Computed values

1. ScGe2SbTe5 [P3m1], +1% biaxial strain in the (0001) plane: rev-vdW-DF2 εzz (z normal to the (0001) plane) -0.800 %